DFT results

With PBEsol ΔSCF on r2SCAN+rVV10 geometries, we obtain for a C atom (in C10H23MoN3; bonded to 2 H and N) of the adsorbed product of the step O-Mo(NtBu)2(NMe2)* + O → O-Mo(NtBu)2(NMeCH2)* + OH (earlier: Mo(NtBu)2(NMe2)2 binds at O-H and loses NMe2 as HNMe2) on α-cristobalite SiO$_2$(101) surface with 4.9 single silanol groups per nm² (coverage 0.61 per nm²) (remark: not checked against measurements; the product may have lower forms; less sure, as electrons probably drifted into a level that the hole pulls down) a core-level C 1s binding-energy shift (relative to C bonded to 3 H and N in gaseous Mo(NtBu)2(NMe2)2) of -0.09 eV.